Computed values

## Fe₆O₇Zn [#5]
r2SCAN+U results
net magnetic moment μ: 0.00 Bohr magnetons per atom